First-principles data

At the hybrid DFT (HSE06) level, the (010) surface plane of Ge4Mo3Zr2 [P21/c] (film thickness 10.2 Å) shows a N(E) within ~0.2 eV of E_F of 0.397 states/eV per atom.

According to DFT (LDA), the (110) surface of Ni5As [C2/m] (8.1 Å film) has a N(E) within ~0.2 eV of E_F of 1.540 states/eV per atom.

At the r2SCAN+D3(BJ)-ATM level, GaRh2V [I4/mmm] shows a N(E) within ~0.2 eV of E_F of 0.622 states/eV per atom, a Fermi-surface average of v_F of 3.398 10⁵ m/s, a spin polarization near the Fermi level of 46.38 % and a largest atomic spin magnetic moment of 0.856 μB.

At the hybrid DFT (HSE06) level, the (100) surface plane of Cu5Pt4 [I4/mmm] (film thickness 11.8 Å) shows a N(E) within ~0.2 eV of E_F of 0.365 states/eV per atom.

According to DFT (r2SCAN), CrRh3 [P63/mmc] has a N(E) within ~0.2 eV of E_F of 1.086 states/eV per atom, a spin polarization near the Fermi level of 25.49 % and a largest atomic spin magnetic moment of 2.846 μB.

At the r2SCAN+D3(BJ)-ATM level, a free-standing 2D crystal of ReS3Se3W2 [Cm] (2 monolayers) shows a N(E) within ~0.2 eV of E_F of 0.446 states/eV per atom.

According to SOGGA, the (110) surface of ScTiPd2 [P4/mmm] (8.9 Å film) has a N(E) within ~0.2 eV of E_F of 1.104 states/eV per atom.

At the r2SCAN+rVV10 level, the (110) surface of Pd4Cu5 [I4/mmm] (11.3 Å film) shows a N(E) within ~0.2 eV of E_F of 0.537 states/eV per atom.

According to r2SCAN+SOC, the (001) surface plane of GeHfTi [I4/mmm] (film thickness 7.4 Å) has a N(E) within ~0.2 eV of E_F of 1.022 states/eV per atom.

At the DFT (r2SCAN) level, the (0001) surface plane of TaZn3 [P63/mmc] (film thickness 6.7 Å) shows a N(E) within ~0.2 eV of E_F of 0.879 states/eV per atom.

According to r2SCAN+D3(BJ)-ATM+SOC, the (100) surface plane of InPd2Th2 [P4/mbm] (film thickness 7.8 Å) has a N(E) within ~0.2 eV of E_F of 0.729 states/eV per atom.

According to DFT (PBEsol), the (010) surface of Y2Al [Pnma] (5.1 Å film) has a N(E) within ~0.2 eV of E_F of 1.711 states/eV per atom.